Task: estimate the PBEsol result for Co2AgSi4 (R-3m).
Answer: volume 13.9 Å³/atom

Task: estimate the vdW-DF-C09 result for monoclinic ordered TiS₀.₈Se₁.₂ (C2/m) (C2/m-type order, 23% pairs of dissimilar atoms).
Answer: density of states within about 0.4 eV of the Fermi level 0.331 states/eV per atom